DFT results

Crystal; Space group; Case; Method; Remark; Rate of change of the diffusion barrier with equibiaxial tensile strain in the (001) plane [meV/%]; Smallest signed change in migration barrier per unit tensile strain over all orientations, uniaxial stress along [100] [meV/%]; Maximum strain derivative of the migration barrier over orientations, uniaxial stress along [100] (tensile strain positive) [meV/%]
4H-SiC; P6₃mc; diffusion of Si-site Ge via Si vacancies, path: the lowest for long-range travel within one plane, charge -2; hybrid DFT (HSE06); "a rival form or path lies close; the pair may not be bound; the supercell may bias an open shell's anisotropy; not checked against measurements"; 44; -72; 179